Simulation summary

## Zr₃S₂Te₂Se₂ (space group P1)
r2SCAN results
remark: doubtful: it includes the strain energy of another functional's geometry
energy of mixing from Zr3S2Se4 and Zr3S2Te4 in the R3 structure: 4.153 meV/atom